- the aqueous cleavage of the Si-O bond of Si(CH3)F2-OSiH3 (a cluster model of a low-k organosilicate) by acid hydrolysis with H3O⁺, 3 further explicit waters, etchant at 1 mol/L, associative path: DLPNO-CCSD(T)/CBS//B3LYP-D4 plus ωB97M-V/SMD solvation (remark: this method missed its lab check; probably too high, as the hydronium must stay beside the bond) reactant-complex free energy at 25 °C, referenced to the free reactants 41.4 kJ mol⁻¹, G(first intermediate, adduct) − G(separated reactants) at 25 °C 89.8 kJ mol⁻¹, relative Gibbs energy of TS2 (hydrogen transfer, 25 °C, separated reactants as zero) 105.8 kJ mol⁻¹, free energy of intermediate 2 (an adduct) with respect to the isolated reactants at 25 °C 94.4 kJ mol⁻¹, G(product complex) − G(separated reactants) at 25 °C 62.8 kJ mol⁻¹
- Ge-Si scission by HF with HOAc (aqueous, SiGe modeled as the cluster Ge(SiH<sub>3</sub>)(OH)<sub>2</sub>-SiH<sub>3</sub>), reactants plus 3 explicit H2O, preformed etchant complex conc. 1 M, associative mechanism: r2SCAN-D4/SMD//B3LYP-D4 (remark: this method missed its lab check) reactant-complex free energy at 25 °C, referenced to the free reactants 9.1 kJ mol⁻¹
- F⁻ attack on a SiF<sub>3</sub>-NHCH<sub>3</sub> cluster representing SiCN with Si–N bond rupture in aqueous medium, 3 extra explicit H2O, [etchant] = 1 M, associative pathway: DLPNO-CCSD(T)/CBS//B3LYP-D4 plus ωB97M-V/SMD solvation (remark: this method missed its lab check) reactant-complex free energy at 25 °C, referenced to the free reactants 26.4 kJ mol⁻¹, G(first intermediate, adduct) − G(separated reactants) at 25 °C -24.4 kJ mol⁻¹, free energy of intermediate 2 (an adduct) with respect to the isolated reactants at 25 °C 21.9 kJ mol⁻¹, relative Gibbs energy of intermediate 3 (adduct, 25 °C, separated reactants = 0) -75.5 kJ mol⁻¹, Gibbs free energy change at 25 °C on going from the separated reactants to transition state 4 (breaking of the Si-N bond) -33.9 kJ mol⁻¹, G(product complex) − G(separated reactants) at 25 °C -64.6 kJ mol⁻¹
- aqueous oxidation of the Si-Si bond of SiF3-SiH2CH3 (a cluster model of carbon-doped silicon) by H2O2, microsolvated by 3 additional H2O, c(etchant) = 1 mol/L, oxidation in multiple steps: LC-ωPBE-D3(BJ)/SMD//B3LYP-D4 (remark: this method missed its lab check) reactant-complex free energy at 25 °C, referenced to the free reactants 32.2 kJ mol⁻¹, Gibbs free energy of the intermediate (adduct) relative to the separated reactants at 25 °C 38.8 kJ mol⁻¹, TS2 free energy relative to the sum of the isolated reactants (Si-O forms as Si-Si and O-O break with H transfer, T = 25 °C) 86.9 kJ mol⁻¹, G(product complex) − G(separated reactants) at 25 °C -525.9 kJ mol⁻¹
- cleavage of the Si–O bond by aqueous HF<sub>2</sub>⁻ in the Si(OSiH<sub>3</sub>)F<sub>2</sub>-OSiH<sub>3</sub> cluster model of SiO<sub>2</sub>, 1 explicit waters beyond the reactants, c(etchant) = 1 mol/L, associative: ωB97M-V/SMD//B3LYP-D4 (remark: this method missed its lab check; with so few waters the separated reactants lie too high, so the etchant seems too reactive) reactant-complex free energy at 25 °C, referenced to the free reactants 16.4 kJ mol⁻¹, Gibbs free energy change at 25 °C from the separated reactants to transition state 1 (Si-F bond-forming step) 16.9 kJ mol⁻¹, G(first intermediate, adduct) − G(separated reactants) at 25 °C -1.0 kJ mol⁻¹, relative free energy of TS2 at 25 °C (Si-O bond formation, separated reactants taken as zero) 21.1 kJ mol⁻¹, free energy of intermediate 2 (an adduct) with respect to the isolated reactants at 25 °C 21.0 kJ mol⁻¹, Gibbs free energy of the third transition state (Si–O cleavage with 2 H transfers) relative to the separated reactants at 25 °C 35.4 kJ mol⁻¹
- aqueous reaction in which water, with the help of ethane-1,2-diamine, splits the Si–C bond of Si(OSiH<sub>3</sub>)<sub>2</sub>(OH)–CH<sub>3</sub> (a cluster model of a low-dielectric-constant organosilicate), 3 extra explicit H2O, [etchant] = 1 M, associative pathway: ωB97M-V/SMD//B3LYP-D4 (remark: this method missed its lab check) reactant-complex free energy at 25 °C, referenced to the free reactants 12.6 kJ mol⁻¹, relative Gibbs energy of TS1 (Si-O bond forming and H transfer, 25 °C, separated reactants taken as zero) 56.9 kJ mol⁻¹, Gibbs free energy of the intermediate (adduct) relative to the separated reactants at 25 °C 45.3 kJ mol⁻¹, G(TS2) − ΣG(isolated reactants) for Si–C bond breaking with H transfer at 25 °C 153.0 kJ mol⁻¹, G(product complex) − G(separated reactants) at 25 °C -86.2 kJ mol⁻¹
- Si–O bond cleavage in Si(OSiH<sub>3</sub>)(OH)F-OSiH<sub>3</sub> (SiO<sub>2</sub> cluster model) by two HF molecules in aqueous solution, reactants plus 3 explicit H2O, preformed etchant complex conc. 1 M, associative mechanism: PBE0-D3(BJ)/SMD//B3LYP-D4 (remark: this method missed its lab check) reactant-complex free energy at 25 °C, referenced to the free reactants 25.5 kJ mol⁻¹, Gibbs free energy change at 25 °C from the separated reactants to transition state 1 (Si-F bond-forming step) 54.0 kJ mol⁻¹, G(first intermediate, adduct) − G(separated reactants) at 25 °C 34.2 kJ mol⁻¹, ΔG(TS2, 3 H transfers) vs. separated reactants at 25 °C 39.6 kJ mol⁻¹, free energy of intermediate 2 (an adduct) with respect to the isolated reactants at 25 °C 38.7 kJ mol⁻¹, free energy at 25 °C of the third activated complex (cleavage of the Si-O bond) with the separated reactants taken as zero 51.2 kJ mol⁻¹
- Si-H bond cleavage in Si(SiH<sub>3</sub>)<sub>3</sub>-H (Si cluster model) by aqueous F⁻, 6 extra explicit H2O, [etchant] = 1 M, associative pathway: LC-ωPBE-D3(BJ)/SMD//B3LYP-D4 (remark: this method missed its lab check) reactant-complex free energy at 25 °C, referenced to the free reactants 26.5 kJ mol⁻¹, Gibbs free energy change at 25 °C from the separated reactants to transition state 1 (Si-F bond-forming step) 63.3 kJ mol⁻¹, Gibbs free energy of the intermediate (adduct) relative to the separated reactants at 25 °C 62.2 kJ mol⁻¹, relative Gibbs energy of TS2 (Si-H cleavage and H transfer, 25 °C, separated reactants = 0) 119.9 kJ mol⁻¹, G(product complex) − G(separated reactants) at 25 °C 4.8 kJ mol⁻¹
- aqueous cleavage of the Si-H bond of SiH2(CH3)-H (a cluster model of hydrogen-rich SiC or SiCO) by F⁻, 3 extra explicit H2O, [etchant] = 1 M, associative pathway: r2SCAN-D4/SMD//B3LYP-D4 (remark: this method missed its lab check) reactant-complex free energy at 25 °C, referenced to the free reactants 29.5 kJ mol⁻¹, Gibbs free energy change at 25 °C from the separated reactants to transition state 1 (Si-F bond-forming step) 74.6 kJ mol⁻¹, Gibbs free energy of the intermediate (adduct) relative to the separated reactants at 25 °C 65.5 kJ mol⁻¹, relative Gibbs energy of TS2 (Si-H cleavage and H transfer, 25 °C, separated reactants = 0) 90.6 kJ mol⁻¹, G(product complex) − G(separated reactants) at 25 °C -15.0 kJ mol⁻¹
- SiH<sub>2</sub>(GeH<sub>3</sub>)-OH + OH⁻ Si-O bond-cleavage step in water, on a cluster model of SiGe, 3 extra explicit H2O, [etchant] = 1 M, associative pathway: DLPNO-CCSD(T)/CBS//B3LYP-D4 plus ωB97M-V/SMD solvation (remark: this method missed its lab check) reactant-complex free energy at 25 °C, referenced to the free reactants -16.2 kJ mol⁻¹, Gibbs free energy change at 25 °C from the separated reactants to transition state 1 (Si-O bond-forming step) 49.3 kJ mol⁻¹, Gibbs free energy of the intermediate (adduct) relative to the separated reactants at 25 °C 2.3 kJ mol⁻¹, Gibbs free energy of TS2 (Si–O bond cleavage with H transfer) relative to the separated reactants at 25 °C 43.4 kJ mol⁻¹, G(product complex) − G(separated reactants) at 25 °C -17.0 kJ mol⁻¹
- hydrolytic cleavage of the scandium–nitrogen bond of the ScN model compound ScF<sub>2</sub>(H<sub>2</sub>O)-NHSc(OH)<sub>2</sub>(H<sub>2</sub>O) by H<sub>3</sub>O⁺ in aqueous acid, 3 extra explicit H2O, [etchant] = 1 M, hydrolysis pathway: ωB97M-V/C-PCM//B3LYP-D4 (remark: this method missed its lab check; includes the metal's uptake of water; the metal may hold too few waters; forms with a further bridge, which can be much lower, were left out) reactant-complex free energy at 25 °C, referenced to the free reactants -167.6 kJ mol⁻¹, free energy of the activated complex relative to the isolated reactants, Sc-N rupture and H transfer, 25 °C -104.7 kJ mol⁻¹, G(product complex) − G(separated reactants) at 25 °C -211.7 kJ mol⁻¹
- cleavage of the Sn–O bond by aqueous HF<sub>2</sub>⁻ in the Sn(OH)<sub>3</sub>-OSn(OH)<sub>3</sub> cluster model of SnO<sub>2</sub>, 3 added explicit waters, c(etchant) = 1 mol/L, via initial addition of the new group to the metal: ωB97M-V/SMD//B3LYP-D4 (remark: this method missed its lab check; includes the metal's uptake of water; the metal may hold too few waters; forms with a further bridge, which can be much lower, were left out) reactant-complex free energy at 25 °C, referenced to the free reactants -89.4 kJ mol⁻¹, relative Gibbs energy of TS1 (Sn-F bond forming and H transfer, 25 °C, separated reactants taken as zero) -78.9 kJ mol⁻¹, ΔG(INT1) at 25 °C relative to separated reactants (scissile bond intact, incoming non-water ligand coordinated to the metal) -117.6 kJ mol⁻¹, relative free energy of TS2 at 25 °C (Sn-F bond formation, separated reactants taken as zero) -85.7 kJ mol⁻¹, relative Gibbs energy ΔG of INT2 (bond uncleaved, incoming non-water group bound to the metal, 25 °C, separated reactants as zero) -156.2 kJ mol⁻¹, free energy at 25 °C of the third activated complex (cleavage of the Sn-O bond) with the separated reactants taken as zero -102.5 kJ mol⁻¹
- aqueous cleavage of the Si-O bond of Si(OH)3-OH by water (helped by NH4⁺), 3 extra explicit H2O, [etchant] = 1 M, associative pathway: ωB97M-V/SMD//B3LYP-D4 (remark: this method missed its lab check) reactant-complex free energy at 25 °C, referenced to the free reactants 17.6 kJ mol⁻¹, Gibbs free energy of the intermediate (adduct) relative to the separated reactants at 25 °C 91.1 kJ mol⁻¹, G(product complex) − G(separated reactants) at 25 °C 20.0 kJ mol⁻¹
- reaction in water of the HF<sub>2</sub>⁻ anion with the silicon nitride model compound SiF<sub>3</sub>-NHSiH<sub>3</sub> to break the Si–N bond, 1 explicit waters beyond the reactants, c(etchant) = 1 mol/L, associative: ωB97M-V/C-PCM//B3LYP-D4 (remark: this method missed its lab check; with so few waters the separated reactants lie too high, so the etchant seems too reactive) reactant-complex free energy at 25 °C, referenced to the free reactants 20.5 kJ mol⁻¹, G(first intermediate, adduct) − G(separated reactants) at 25 °C -24.7 kJ mol⁻¹, G<sub>rel</sub> of TS2 (Si–O forming, 2 × H transfer, 25 °C, zero at isolated reactants) 11.9 kJ mol⁻¹, free energy of intermediate 2 (an adduct) with respect to the isolated reactants at 25 °C -53.0 kJ mol⁻¹, free energy at 25 °C of the third activated complex (cleavage of the Si-N bond) with the separated reactants taken as zero -33.1 kJ mol⁻¹, G(product complex) − G(separated reactants) at 25 °C -61.7 kJ mol⁻¹
- the aqueous cleavage of the Zn-S bond of Zn(OH)(H2O)2-SH (a cluster model of ZnS) by HF, 3 further explicit waters, etchant at 1 mol/L, a path on which the metal first binds the new group: ωB97M-V/C-PCM//B3LYP-D4 (remark: this method missed its lab check; includes the metal's uptake of water; the metal may hold too few waters) reactant-complex free energy at 25 °C, referenced to the free reactants -41.7 kJ mol⁻¹, Gibbs free energy change at 25 °C from the separated reactants to transition state 1 (Zn-F bond-forming step) -23.5 kJ mol⁻¹, intermediate free energy referenced to the free reactants (bond not yet broken, entering group other than water bonded to the metal, 25 °C) -49.3 kJ mol⁻¹, Gibbs energy of the Zn–S cleavage transition state (TS2) at 25 °C measured from the reactants at infinite separation 16.2 kJ mol⁻¹, G(product complex) − G(separated reactants) at 25 °C -4.3 kJ mol⁻¹
- the aqueous oxidation of the Ge-Ge bond of GeH2(GeH3)-GeH3 (a cluster model of germanium) by HO2⁻, 4 further explicit waters, etchant at 1 mol/L, one-step oxidation: PBE0-D3(BJ)/SMD//B3LYP-D4 (remark: this method missed its lab check) reactant-complex free energy at 25 °C, referenced to the free reactants 18.2 kJ mol⁻¹, G<sub>TS</sub> − G<sub>reactants</sub> (separated reactants) for making 2 Ge-O bonds, breaking Ge-Ge and O-O and transferring H, at 25 °C 111.9 kJ mol⁻¹, G(product complex) − G(separated reactants) at 25 °C -310.4 kJ mol⁻¹
- the aqueous cleavage of the Zn-Se bond of Zn(OH)(H2O)2-SeH (a cluster model of ZnSe) by HBr, 3 further explicit waters, etchant at 1 mol/L, its parts already together, a path on which the metal first binds the new group: LC-ωPBE-D3(BJ)/SMD//B3LYP-D4 (remark: this method missed its lab check; includes the metal's uptake of water; the metal may hold too few waters) reactant-complex free energy at 25 °C, referenced to the free reactants -54.2 kJ mol⁻¹, Gibbs free energy change at 25 °C from the separated reactants to transition state 1 (Zn-Br bond-forming step) -39.9 kJ mol⁻¹, intermediate free energy referenced to the free reactants (bond not yet broken, entering group other than water bonded to the metal, 25 °C) -74.6 kJ mol⁻¹, Gibbs energy of the Zn–Se cleavage transition state (TS2) at 25 °C measured from the reactants at infinite separation -18.0 kJ mol⁻¹, G(product complex) − G(separated reactants) at 25 °C -27.1 kJ mol⁻¹
- aqueous-phase Si–N bond cleavage by H2O in the silicon nitride model cluster Si(OH)<sub>3</sub>-NHSiH<sub>3</sub>, neat H₂O, associative path, 2 added explicit H₂O: PBE0-D3(BJ)/SMD//B3LYP-D4 (remark: this method missed its lab check) reactant-complex free energy at 25 °C, referenced to the free reactants 10.1 kJ mol⁻¹, Gibbs activation energy ΔG‡ of TS1 measured from the separate reactants (2 H transfers with formation of the Si-O bond, 25 °C) 85.3 kJ mol⁻¹, Gibbs free energy of the intermediate (adduct) relative to the separated reactants at 25 °C 26.4 kJ mol⁻¹, Gibbs energy of the Si–N cleavage transition state (TS2) at 25 °C measured from the reactants at infinite separation 31.2 kJ mol⁻¹, G(product complex) − G(separated reactants) at 25 °C -22.2 kJ mol⁻¹
- aqueous cleavage of the Si-H bond of SiH2(CH3)-H (a cluster model of hydrogen-rich SiC or SiCO) by water, direct mechanism in pure water, no adduct, 3 extra explicit H2O: PBE0-D3(BJ)/SMD//B3LYP-D4 (remark: this method missed its lab check) reactant-complex free energy at 25 °C, referenced to the free reactants 16.0 kJ mol⁻¹, ΔG‡ vs. separated reactants (Si–O formation, Si–H cleavage, 4 H transfers, 25 °C) 126.9 kJ mol⁻¹, G(product complex) − G(separated reactants) at 25 °C -43.9 kJ mol⁻¹
- H<sub>3</sub>PO<sub>4</sub>-induced splitting of the Si–N bond in a water-solvated silicon nitride cluster (Si(NH<sub>2</sub>)<sub>3</sub>-NH<sub>2</sub>), 1 M etchant, no further explicit water, associative path: DLPNO-CCSD(T)/CBS//B3LYP-D4 plus ωB97M-V/SMD solvation (remark: this method missed its lab check) reactant-complex free energy at 25 °C, referenced to the free reactants -28.4 kJ mol⁻¹, relative Gibbs energy of TS1 (Si-O bond forming and H transfer, 25 °C, separated reactants taken as zero) -8.9 kJ mol⁻¹, Gibbs free energy of the intermediate (adduct) relative to the separated reactants at 25 °C -95.4 kJ mol⁻¹, Gibbs energy of the Si–N cleavage transition state (TS2) at 25 °C measured from the reactants at infinite separation -59.3 kJ mol⁻¹, G(product complex) − G(separated reactants) at 25 °C -106.4 kJ mol⁻¹
- the aqueous cleavage of the Ge-O bond of Ge(GeH3)3-OGeH3 (a cluster model of germanium's native oxide) by HF, 3 further explicit waters, etchant at 1 mol/L, associative path: r2SCAN-D4/SMD//B3LYP-D4 (remark: this method missed its lab check) reactant-complex free energy at 25 °C, referenced to the free reactants 13.8 kJ mol⁻¹, Gibbs free energy of the intermediate (adduct) relative to the separated reactants at 25 °C 20.6 kJ mol⁻¹, G(product complex) − G(separated reactants) at 25 °C 16.9 kJ mol⁻¹
- the aqueous cleavage of the Si-O bond of SiH(OSiH3)2-OSiH3 (a cluster model of hydrogen silsesquioxane) by HF2⁻, 3 further explicit waters, etchant at 1 mol/L, associative path: ωB97M-V/SMD//B3LYP-D4 (remark: this method missed its lab check) reactant-complex free energy at 25 °C, referenced to the free reactants 39.7 kJ mol⁻¹, G(first intermediate, adduct) − G(separated reactants) at 25 °C 38.1 kJ mol⁻¹, ΔG(TS2, 2 H transfers) vs. separated reactants at 25 °C 51.6 kJ mol⁻¹, free energy of intermediate 2 (an adduct) with respect to the isolated reactants at 25 °C 37.6 kJ mol⁻¹, relative Gibbs energy of intermediate 3 (adduct, 25 °C, separated reactants = 0) 43.0 kJ mol⁻¹, free energy at 25 °C of the third activated complex (cleavage of the Si-O bond) with the separated reactants taken as zero 46.6 kJ mol⁻¹
- Si-O bond-breaking step in wet etching of SiO<sub>2</sub> (modeled by the Si(OSiH<sub>3</sub>)(OH)<sub>2</sub>-OH cluster) by liquid water, neat H₂O, associative path, 3 added explicit H₂O: ωB97M-V/C-PCM//B3LYP-D4 (remark: this method missed its lab check) reactant-complex free energy at 25 °C, referenced to the free reactants 9.4 kJ mol⁻¹, Gibbs free energy change at 25 °C from the separated reactants to transition state 1 (Si-O bond-forming step) 57.6 kJ mol⁻¹, G(first intermediate, adduct) − G(separated reactants) at 25 °C 58.3 kJ mol⁻¹, free energy of intermediate 2 (an adduct) with respect to the isolated reactants at 25 °C 92.1 kJ mol⁻¹, relative Gibbs energy of intermediate 3 (adduct, 25 °C, separated reactants = 0) 52.7 kJ mol⁻¹, Gibbs free energy change at 25 °C on going from the separated reactants to transition state 4 (breaking of the Si-O bond) 56.4 kJ mol⁻¹
- hydrolytic cleavage of the germanium–oxygen bond of the GeO<sub>2</sub> model compound Ge(OH)<sub>3</sub>-OGe(OH)<sub>3</sub> by H<sub>3</sub>O⁺ in aqueous acid, 1 M etchant, no further explicit water, associative path: r2SCAN-D4/SMD//B3LYP-D4 (remark: this method missed its lab check; with so few waters the separated reactants lie too high, so the etchant seems too reactive) reactant-complex free energy at 25 °C, referenced to the free reactants -26.5 kJ mol⁻¹, relative Gibbs energy of TS1 (Ge-O bond forming and H transfer, 25 °C, separated reactants taken as zero) 36.1 kJ mol⁻¹, Gibbs free energy of the intermediate (adduct) relative to the separated reactants at 25 °C -4.0 kJ mol⁻¹, Gibbs energy of the Ge–O cleavage transition state (TS2) at 25 °C measured from the reactants at infinite separation 27.5 kJ mol⁻¹, G(product complex) − G(separated reactants) at 25 °C 5.3 kJ mol⁻¹
- the aqueous cleavage of the Si-Ge bond of SiH2(OH)-GeH3 (a cluster model of SiGe) by water (helped by H3PO4), 3 further explicit waters, etchant at 1 mol/L, direct path with no adduct: PBE0-D3(BJ)/SMD//B3LYP-D4 (remark: this method missed its lab check) reactant-complex free energy at 25 °C, referenced to the free reactants 13.6 kJ mol⁻¹, Gibbs energy of the first transition state relative to the separated reactants (Si-O forms, Si-Ge breaks and 2 H transfers, 25 °C) 97.0 kJ/mol, ΔG of the intermediate vs. separated reactants (bond broken, new group bound to the center, 25 °C) 69.4 kJ mol⁻¹, G(product complex) − G(separated reactants) at 25 °C -53.6 kJ mol⁻¹
- cleavage of the Sc–O bond by aqueous HF<sub>2</sub>⁻ in the ScF<sub>2</sub>(H<sub>2</sub>O)-OSc(OH)<sub>2</sub>(H<sub>2</sub>O) cluster model of Sc<sub>2</sub>O<sub>3</sub>, 3 added explicit waters, c(etchant) = 1 mol/L, via initial addition of the new group to the metal: ωB97M-V/SMD//B3LYP-D4 (remark: this method missed its lab check; includes the metal's uptake of water; the metal may hold too few waters; forms with a further bridge, which can be much lower, were left out) reactant-complex free energy at 25 °C, referenced to the free reactants -96.2 kJ mol⁻¹, Gibbs free energy change at 25 °C from the separated reactants to transition state 1 (Sc-F bond-forming step) -66.7 kJ mol⁻¹, ΔG(INT1) at 25 °C relative to separated reactants (scissile bond intact, incoming non-water ligand coordinated to the metal) -130.8 kJ mol⁻¹, relative free energy of TS2 at 25 °C (Sc-F bond formation, separated reactants taken as zero) -99.4 kJ mol⁻¹, relative Gibbs energy ΔG of INT2 (bond uncleaved, incoming non-water group bound to the metal, 25 °C, separated reactants as zero) -148.3 kJ mol⁻¹, TS3 Gibbs energy vs. free reactants (2 H transfers, 25 °C) -109.6 kJ mol⁻¹
- reaction of Si(OH)<sub>3</sub>-OH with H<sub>3</sub>PO<sub>4</sub> in water that breaks the Si-O bond, 1 M etchant, no further explicit water, associative path: ωB97M-V/SMD//B3LYP-D4 (remark: this method missed its lab check) reactant-complex free energy at 25 °C, referenced to the free reactants 15.0 kJ mol⁻¹, relative Gibbs energy of TS1 (Si-O bond forming and H transfer, 25 °C, separated reactants taken as zero) 60.1 kJ mol⁻¹, G(first intermediate, adduct) − G(separated reactants) at 25 °C 33.5 kJ mol⁻¹, free energy of intermediate 2 (an adduct) with respect to the isolated reactants at 25 °C 31.1 kJ mol⁻¹, Gibbs energy of the Si–O cleavage transition state (TS2) at 25 °C measured from the reactants at infinite separation 33.6 kJ mol⁻¹, G(product complex) − G(separated reactants) at 25 °C 3.2 kJ mol⁻¹
- the aqueous cleavage of the Zr-O bond of Zr(OH)F2-OZr(OH)3 (a cluster model of ZrO2) by HF2⁻, 3 further explicit waters, etchant at 1 mol/L, a path on which the metal first binds the new group: ωB97M-V/C-PCM//B3LYP-D4 (remark: this method missed its lab check; includes the metal's uptake of water; the metal may hold too few waters; forms with a further bridge, which can be much lower, were left out) reactant-complex free energy at 25 °C, referenced to the free reactants -115.3 kJ mol⁻¹, relative Gibbs energy of TS1 (Zr-F bond forming and H transfer, 25 °C, separated reactants taken as zero) -115.2 kJ mol⁻¹, ΔG(INT1) at 25 °C relative to separated reactants (scissile bond intact, incoming non-water ligand coordinated to the metal) -194.7 kJ mol⁻¹, Gibbs energy of the second transition state relative to the separated reactants (Zr-F forms, Zr-O breaks and H transfer, 25 °C) -168.7 kJ/mol, relative Gibbs energy ΔG of INT2 (bond uncleaved, incoming non-water group bound to the metal, 25 °C, separated reactants as zero) -227.8 kJ mol⁻¹, free energy at 25 °C of the third activated complex (cleavage of the Zr-O bond) with the separated reactants taken as zero -186.6 kJ mol⁻¹
- Mo–O bond cleavage in MoO<sub>2</sub>(OH)-OMoO<sub>2</sub>OH (MoO<sub>3</sub> cluster model) by two HF molecules in aqueous solution, explicit solvation by 3 extra waters, 1 molar etchant in preassociated form, bond from metal to entering group formed first: ωB97M-V/C-PCM//B3LYP-D4 (remark: this method missed its lab check; includes the metal's uptake of water; the metal may hold too few waters; forms with a further bridge, which can be much lower, were left out) reactant-complex free energy at 25 °C, referenced to the free reactants 1.8 kJ mol⁻¹, Gibbs free energy change at 25 °C from the separated reactants to transition state 1 (Mo-F bond-forming step) 0.8 kJ mol⁻¹, ΔG(INT1) at 25 °C relative to separated reactants (scissile bond intact, incoming non-water ligand coordinated to the metal) -43.4 kJ mol⁻¹, free energy at 25 °C of the third activated complex (cleavage of the Mo-O bond) with the separated reactants taken as zero -28.3 kJ mol⁻¹
- hydrolytic cleavage of the indium–arsenic bond of the InAs model compound In(OH)<sub>2</sub>(H<sub>2</sub>O)-AsH<sub>2</sub> by H<sub>3</sub>O⁺ in aqueous acid, no added explicit waters, c(etchant) = 1 mol dm⁻³, via hydrolysis: LC-ωPBE-D3(BJ)/SMD//B3LYP-D4 (remark: this method missed its lab check; includes the metal's uptake of water; the metal may hold too few waters; with so few waters the separated reactants lie too high, so the etchant seems too reactive) reactant-complex free energy at 25 °C, referenced to the free reactants -96.9 kJ mol⁻¹, first-TS Gibbs energy measured from the separated reactants, 2 H transfers, 25 °C 7.6 kJ mol⁻¹, ΔG(separated reactants → intermediate) at 25 °C (bond intact, no new groups on the metal other than aqua ligands) -63.8 kJ mol⁻¹, Gibbs energy of the In–As cleavage transition state (TS2) at 25 °C measured from the reactants at infinite separation -16.8 kJ mol⁻¹, G(product complex) − G(separated reactants) at 25 °C -21.6 kJ mol⁻¹
- cleavage of the Ta–O bond by aqueous HF<sub>2</sub>⁻ in the TaO(OH)<sub>2</sub>-OTaO(OH)<sub>2</sub> cluster model of Ta<sub>2</sub>O<sub>5</sub>, 3 added explicit waters, c(etchant) = 1 mol/L, via initial addition of the new group to the metal: ωB97M-V/SMD//B3LYP-D4 (remark: this method missed its lab check; includes the metal's uptake of water; the metal may hold too few waters; forms with a further bridge, which can be much lower, were left out) reactant-complex free energy at 25 °C, referenced to the free reactants -75.5 kJ mol⁻¹, relative Gibbs energy of TS1 (Ta-F bond forming and H transfer, 25 °C, separated reactants taken as zero) -52.6 kJ mol⁻¹, relative Gibbs energy of TS2 (hydrogen transfer, 25 °C, separated reactants as zero) -101.7 kJ mol⁻¹, relative Gibbs energy ΔG of INT2 (bond uncleaved, incoming non-water group bound to the metal, 25 °C, separated reactants as zero) -121.8 kJ mol⁻¹, ΔG(isolated reactants → TS3) at 25 °C with the Ta-F bond forming in TS3 -93.5 kJ mol⁻¹
- Si–O bond cleavage in Si(OSiH<sub>3</sub>)(OH)<sub>2</sub>-OH (SiO<sub>2</sub> cluster model) by HO<sub>2</sub>⁻ in aqueous solution with the anion's O–O bond left intact, 3 extra explicit H2O, [etchant] = 1 M, associative pathway: PBE0-D3(BJ)/SMD//B3LYP-D4 (remark: this method missed its lab check) reactant-complex free energy at 25 °C, referenced to the free reactants -21.0 kJ mol⁻¹, Gibbs free energy change at 25 °C from the separated reactants to transition state 1 (Si-O bond-forming step) 22.3 kJ mol⁻¹, Gibbs free energy of the intermediate (adduct) relative to the separated reactants at 25 °C 8.7 kJ mol⁻¹, Gibbs free energy of TS2 (Si–O bond cleavage with H transfer) relative to the separated reactants at 25 °C 55.2 kJ mol⁻¹, G(product complex) − G(separated reactants) at 25 °C 1.8 kJ mol⁻¹